Calculated properties

When selenospinel CuRh2Se4 (-2.25% (100) biaxial strain) is calculated with DFT (PBEsol), the near-Fermi-level density of states (DOS, window half-width ≈ 0.4 eV) is 0.430 states/eV per atom, the ΔE vs. the undeformed cell is 6.374 meV per atom and the average in-plane normal stress (+ tensile, − compressive) is -2.558 GPa.
When NaV2S2O [P4/mmm, No. 123] is calculated with DFT (PBEsol), the near-Fermi-level density of states (DOS, window half-width ≈ 0.4 eV) is 0.338 states/eV per atom, the ω_max(Γ) of the simulation cell is 648.2 cm^-1 and the maximum spin magnetic moment on a single atom is 1.286 Bohr magnetons.
We ran hybrid DFT (HSE06) on Au8Zn2Al [C2/m] (-2% biaxial strain in the (100) plane) and found that its near-Fermi-level density of states (DOS, window half-width ≈ 0.4 eV) is 0.235 states/eV per atom.
When Ti3TaAl2N2 [P-3m1, No. 164] (P-3m1-ordered, unlike-pair fraction 0%) is calculated with TM, the near-Fermi-level density of states (DOS, window half-width ≈ 0.4 eV) is 0.381 states/eV per atom.
When Ti8NiCu3 [P4/mmm] is calculated with DFT (r2SCAN), the near-Fermi-level density of states (DOS, window half-width ≈ 0.4 eV) is 0.679 states/eV per atom.
We ran hybrid DFT (HSE06) on Ga3B5N6Sb2 [Pm] (at 7.5 GPa) and found that its near-Fermi-level density of states (DOS, window half-width ≈ 0.4 eV) is 0.086 states/eV per atom.
When La3ScAl5Ga6 [F222, No. 22] is calculated with DFT (r2SCAN), the near-Fermi-level density of states (DOS, window half-width ≈ 0.4 eV) is 0.430 states/eV per atom.
We ran DFT (PBEsol) on Ti2PtAl3 [P6_3/mmc, No. 194] (+1% (0001) biaxial strain) and found that its near-Fermi-level density of states (DOS, window half-width ≈ 0.4 eV) is 0.968 states/eV per atom, its spin polarization around the Fermi energy is -2.64 %, its maximum spin magnetic moment on a single atom is 0.167 Bohr magnetons, its ΔE vs. the undeformed cell is 2.490 meV per atom and its average in-plane normal stress (+ tensile, − compressive) is 2.537 GPa.
We ran DFT (PBEsol) on Zr8SiC3 [R-3m, No. 166] (12 GPa) and found that its near-Fermi-level density of states (DOS, window half-width ≈ 0.4 eV) is 0.561 states/eV per atom.
When SiTe2 [Pa-3, No. 205] ([111] axis strained uniaxially by +0.8%) is calculated with OFR2, the near-Fermi-level density of states (DOS, window half-width ≈ 0.4 eV) is 0.579 states/eV per atom.
We ran DFT (PBEsol) on CaMnRuGe2 [I-4m2, No. 119] (120° spiral magnetic order) and found that its near-Fermi-level density of states (DOS, window half-width ≈ 0.4 eV) is 0.670 states/eV per atom, its maximum spin magnetic moment on a single atom is 2.625 Bohr magnetons and its E − E(FM start) is 153.8 meV per Mn atom.
We ran DFT (LDA) on ZrMo2SnSe8 [P2/m, No. 10] and found that its near-Fermi-level density of states (DOS, window half-width ≈ 0.4 eV) is 0.474 states/eV per atom.